First-principles data

Within r2SCAN+rVV10 with HSE06 band edges, fluorite CaF₂ (111) grown on monoclinic Ta₂O₅ (110) is found to have a valence band offset Ev(CaF₂) − Ev(Ta₂O₅) of -2.95 eV and a conduction band offset Ec(CaF₂) − Ec(Ta₂O₅) of 1.85 eV.
a cubic Rb₂O (100)/orthorhombic Rb₂S₃ (010) junction was studied in r2SCAN+rVV10, where its ideal work of separation equals 0.557 J/m^2, its shortest interfacial contact distance equals 2.79 Å and its interfacial dipole shift equals -0.867 eV.